DFT results

| formula | space group | system | functional | remark | result |
|---|---|---|---|---|---|
| C (carbon) | Fd-3m | S_C–S_C pair, charge 0, atom: C with 3 C at 1.48 to 1.54 Å and 1 S at 1.72 Å, 1.7 Å from the defect | HSE06 ΔSCF on r²SCAN geometries | such values missed their lab check; one k-point can split like atoms by about 0.3 eV | C 1s binding energy shift with respect to the pristine bulk -1.07 eV |
| amorphous phase of InGaZnO4 (3 K/ps quench) | - | Ga atom (bonded to 4 O; 3.74 Å from the defect) at an O vacancy (charge 0; the missing O was bonded to 1 In, 1 Ga and 1 Zn; nearest metals Ga at 1.6 Å, Zn at 1.6 Å, In at 1.9 Å, Ga at 3.5 Å and Ga at 3.6 Å) | r²SCAN | not checked against measurements; a learned potential made the glass; with the core hole its sign may differ | initial-state ΔBE(Ga 1s) vs. the Ga mean in the defect-free film 0.17 eV; initial-state Ga 1s core-level binding energy shift relative to the same atom in the defect-free structure -0.01 eV |
| hydroxylated monoclinic HfO2(001), with 7.6 bridging OH per nm² | - | ordered monolayer of the silanetriol C8H20O3Si (O-H* + R-Si(OH)3 → O-Si(OH)2R* + H2O, R = octyl), 3.79 molecules per nm², 1 per cell | r²SCAN+rVV10 on rev-vdW-DF2 geometries | this kind of calculation missed its lab check; such changes were mostly too negative; the silanes aren't cross-linked | change in work function after coating, taken as the vacuum-level step with band bending neglected -0.59 eV |
| Hf replacing Al near the interface of an amorphous HfO2 layer on amorphous Al2O3 | - | d = 1.1 Å from interface 1 into a-Al2O3, local coordination 5 × O | HSE06 | one site in one model; a metastable level; the glass itself may hold the carrier; this method missed its lab check | vertical CTL (0 → +1) referenced to the VBM of a-HfO2 3.59 eV; E_relax after vertical transition (0 → +1) 1.60 eV; offset ΔQ of the potential energy minima in the configuration coordinate diagram, +1/0 5.9 amu^½ Å |
| bond-breaking step (CH3)2NNH2* → CH3N(CH2)NH2* + hydrogen adatom on rhodium (111) with a preadsorbed NH density of 7.9 nm⁻² | - | periodic surface cell of 1.01 square nanometres | rev-vdW-DF2 | this method missed its lab check on clean surfaces' barriers; the barrier may be too high, as the path starts above the reactants' lowest state; it binds differently on the clean surface | ΔΔE_TS (covered − clean, each vs. gas phase) 1.68 eV |
| hydroxylated anatase TiO2(001), with 4.7 terminal OH per nm² | - | O atom (in C2H7O3Ti; bonded to C and Ti) of the adsorbed product of the step O-Ti(OMe)3* + H2O → O-Ti(OH)(OMe)2* + MeOH (earlier: Ti(OMe)4 monomer binds at O-H and loses OMe as MeOH), coverage 0.78 per nm² | r²SCAN+rVV10 | the real surface's full reconstruction is left out; the product may have lower forms | d(O–C) 1.41 Å; d(O–Ti) 1.79 Å; z − z(top heavy atom of the adsorbate-free surface) 2.2 Å |
| α-cristobalite SiO2(101) with 4.9 single silanols per nm² | - | C atom (in C3H8O2V; bonded to 3 H and C; one of 2 alike) of the adsorbed product of the step O-VO(OiPr)2* → O-VHO(OiPr)* + Me2C=O (earlier: VO(OiPr)3 binds at O-H and loses OiPr as iPrOH), coverage 0.61 per nm² | HSE06 ΔSCF on r²SCAN+rVV10 geometries | not checked against measurements; the product may have lower forms | core-level C 1s binding-energy shift (relative to C bonded to 3 H and C in gaseous VO(OiPr)3) -0.06 eV |
| amorphous indium zinc oxide with an atomic In:Zn ratio of 1:3 | - | Zn atom (bonded to 4 O; 3.81 Å from the defect) at an O vacancy (charge +2; the missing O was bonded to 1 In and 3 Zn; nearest metals Zn at 2.4 Å, In at 2.4 Å, Zn at 2.5 Å, Zn at 2.7 Å and Zn at 2.9 Å) | r²SCAN | such values missed their lab check; a learned potential made the glass; the sign means little, as η is near 1 | ⁶⁷Zn C_Q -15.2 MHz; electric field gradient asymmetry parameter 0.97 |